Compound, Space group, Theory, Calculated energy gap [eV], experiment
silicon diselenide (SiSe2), C2/c, rev-vdW-DF2, 1.64, SiSe2 (phase not stated): band gap = 2.4 eV